* CaYMnGe2 in Cmcm: r2SCAN maximum local magnetic moment 3.85 μ_B, magnetization 0.00 T, absolute DOS spin polarization at E<sub>F</sub> 0.0 %, lowest energy among non-FM spin configurations, referenced to FM -337.9 meV per magnetic atom
* Li<sub>2</sub>O<sub>6</sub>RuSb in R-3, #148: r2SCAN maximum local magnetic moment 1.44 μ_B, magnetization 0.00 T, lowest energy among non-FM spin configurations, referenced to FM -133 meV per magnetic atom